Simulation summary

r2SCAN+rVV10 gives a bilayer of H-MoSeTe (Se-Mo-Te from the bottom) sliding from AbA BcB to AbA CaC stacking (sites labeled bottom to top, uppercase for anions and lowercase for cations) (remark: not checked against measurements) a magnitude of the electrostatic potential step across a lone H-MoSeTe layer on this lattice of 0.788 V, a change in the electrostatic potential jump, upper minus lower vacuum of 102.1 mV, a half the magnitude of the change in 2D out-of-plane polarization on switching of 0.452 pC/m, an interlayer binding energy (in AbA BcB stacking) of 21.97 meV/Å², an energy barrier to interlayer sliding away from AbA BcB stacking order of 20.39 meV per unit cell and a sliding barrier per area (out of AbA BcB stacking) of 2.015 meV/Å².